{"compound": "Fe(C3H11N2)(OH)(H2O)4³⁺ (aq)", "system": "octahedral, sextet, ligand bound by 1 amine N, protonated at amine N; ligand, in any protonation state: 1,3-diaminopropane", "method": "B3LYP-D4/C-PCM with 12 explicit outer waters", "mean iron–amine nitrogen bond length [Å]": 2.160, "mean bond length ⟨Fe–OH⟩ [Å]": 1.861, "average iron–water bond length [Å]": 2.116, "total number of HBs donated to the outer solvating waters": 10, "hydrogen-bond number NHB (donor: outer waters, acceptor: solute)": 3}